Computed values

Task: estimate the GGA-PBEsol result for the band of the skeletal bend at N bonded to two C and Hf (mixed with the skeletal bend at Hf bonded to two N and two O; one mode per cell) at the reacting site before the step O-H* + (O)2Hf(NEtMe)2* → (O)3Hf(NEtMe)* + HNEtMe (earlier: Hf(NEtMe)4 binds at O-H and loses NEtMe as HNEtMe, then the grafted group loses NEtMe as HNEtMe to another O-H) on amorphous SiO2 with 4.1 OH/nm² (1.5 nm² cell) (remark: not checked against measurements; one small patch, and a learned potential made the glass).
Answer: out-of-plane IR intensity per cell 4.3 km/mol